DFT results

At the HSE06 hybrid DFT level, V_{N} in β-trisilicon tetranitride (charge 0, spin 1/2, on the N site with 3 Si at a mean 1.73 Å, about Cs symmetry) shows a total nitrogen spin population of 0.30 electrons and a total silicon spin population of 0.70 electrons.